DFT results

Within ωB97M-V/SMD//B3LYP-D4 with no outer waters, [In(C3H4N2)(OH)(H2O)4]2+ (solvent: water) (octahedral, singlet, ligand bound by 1 ring N, protonated at ring N; ligand, in any protonation state: pyrazole) is found to have an orbital energy of the HOMO of -10.083 eV, an ε_LUMO (orbital may be diffuse) of 0.040 eV, a solvation energy from a continuum solvent model of -886.2 kJ mol⁻¹ and an electric dipole moment with respect to the center of mass of 9.29 D.
MoCl5 adsorbed on a full inhibitor layer of butanethiol (bound by BuSH → C4H9S* + ½ H2; 5.9 per nm²), less one molecule per cell, on bare Mo(110) surface (1.54 nm² supercell, gas pressure 10 Pa) was studied in transition-state theory on optB88-vdW//r²SCAN+rVV10 (remark: not checked against measurements; it binds more strongly between the inhibitors; the adsorbed precursor is ionized, so this holds only at about one per cell; with estimated vibrations), where its log10(θ) at adsorption-desorption equilibrium for the intact molecule, 400 °C, reactions ignored equals -0.1.
Within LC-ωPBE-D3(BJ)/SMD//B3LYP-D4, F⁻-induced Si–N bond scission in SiF3-NHSiH3 (a cluster representing silicon nitride) in water (microsolvated by 3 extra waters, 1 mol/L etchant, associative route) (remark: this method missed its lab check) is found to have a TS4 Gibbs energy ΔG referenced to the separate reactants at 25 °C (Si–N bond rupture) of -26.1 kJ mol⁻¹ and a Gibbs free energy of the product complex relative to the separated reactants at 25 °C of -44.1 kJ mol⁻¹.
the reaction CH3C(C)OH* → CH3C(C)O* + H* on Ru/Si-terminated CsCl-type RuSi(110) was studied in RPBE//rev-vdW-DF2 (remark: not checked against measurements), where its reaction energy for separately adsorbed reactants and products equals 0.15 eV.
The reaction Al-O + HF → Al-F + H-O of one molecule with one Al-O bond in amorphous Al2SiO5 (at one 1.7 Å bond picked for a low transition state and for a low product, with the attacked Al bonded to 4 O, and the leaving O to 2 Al at an angle of 126° to the bond, in the product) was studied in r²SCAN+rVV10 (remark: a learned potential made the glass; other bonds change too; the molecule falls apart with no barrier; the attacked bond doesn't fully break), where its Al(attacked)–O(leaving) distance equals 1.86 Å, its r(Al_attacked–F_molecule) equals 1.89 Å, its distance d(F–H) between the molecule's F and the H being transferred equals 2.13 Å and its d(O_leaving–H_transferred) equals 0.98 Å.
the separation of gas-phase B(OH) into neutral B and OH fragments was studied in ωB97M-V//ωB97X-D3(BJ) (remark: not checked against measurements), where its bond dissociation energy at 0 K equals 6.85 eV.
the gas-phase reaction Al(CH3CH(CH2)CH3)I2 → Al(CH3CHCH2)I2 + CH3 was studied in a collision-limit estimate on PBE0-D3(BJ) with Lindemann falloff (remark: not checked against measurements), where its log₁₀ kub (s⁻¹), upper bound at T = 300 °C and p(N2) = 100 Pa equals -9.4.
Within rev-vdW-DF2//r²SCAN+rVV10, the etch step (*Ge)(*GeH)(*Si)SiH + H2O(g) → (*Ge)(*GeH)(*Si)Si(OH) + H2(g) (H2O replacing H) on Si0.5Ge0.5(100)-(2×1), with one H on each dimer atom (at a site where one Si atom starts bonded to H at 1.49, Si at 2.36, Ge at 2.40, Ge at 2.45 Å, 1.22 nm² cell) (remark: not checked against measurements; one random arrangement of the alloy) is found to have an E_ads before reaction (negative = bound) of -0.21 eV, a net reaction energy including product desorption, relative to the separated reactants of -0.60 eV, a final-state energy before desorption, relative to the separated reactants of -0.67 eV and a reaction energy of the product desorption step of 0.07 eV.